First-principles data

crystal & case & theory & remark & spin-spin dipolar zero-field splitting parameter D [MHz] & magnitude of the transverse zero-field splitting from dipolar spin-spin coupling alone [MHz] \\
\hline
4H-silicon carbide & Mg$_\text{Si}$–Sc$_\text{Si}$ complex, 4H structure, defect charge +1, electron spin 2, one hexagonal and one quasicubic Si lattice site, nearly Cs-symmetric & PBEsol on HSE06 geometries & such values missed their lab check; the ground state is unsure; not a gapped ground state in this method; not corrected for spin contamination; values under 150 MHz may be the supercell's; D's sign means little & -248 & 78 \\